Simulation summary

FePd5 in Cmmm
functional: mBEEF
net spin moment: 0.87 Bohr magnetons per atom

Rh10HfGe5 in Pm
functional: DFT (r2SCAN)
atomic volume: 14.3 Å3/atom